Formula	Space group	Case	Theory	Remark	Result
CoGa2	Cmcm	-	r²SCAN	-	average volume per atom 13.4 A^3/atom
NaLi2InF6	R3	neutral Li vacancy (site 2 of 2), 40-atom cell, from the pure elements	HSE06	doubtful: it includes the strain energy of another functional's geometry	energy of formation 8.31 eV
PdAg3	P63/mmc	-	optB86b-vdW	-	electronic density of states near the Fermi level (within about 0.2 eV) 0.295 states/eV per atom
MnRuCoSn	F-43m	-	PBEsol	-	computed band gap Eg 0.00 eV